Calculated properties

DFT-PBEsol predicts that the (010) surface of NbMn [Cmmm] (13.4 Å film) has a mean nearest-neighbor separation of 2.543 angstrom, a film thickness t from the outermost nuclear positions of 11.35 angstrom and a shortest interatomic distance d_min of 2.499 angstrom.